Computed values

TaN(10-11) surface reaction Ta(NH)Cl3* → TaNCl3* + H* (ε phase, N-terminated slab) by optB88-vdW//rev-vdW-DF2 (remark: the same calculation in rev-vdW-DF2 missed its lab check) -> transition-state energy relative to the adsorbed reactant 0.81 eV
the reaction Mo(NH)F4* → MoNF4* + H* on Mo/N-terminated β-Mo2N(001) by RPBE//rev-vdW-DF2 -> transition-state energy relative to the adsorbed reactant 1.33 eV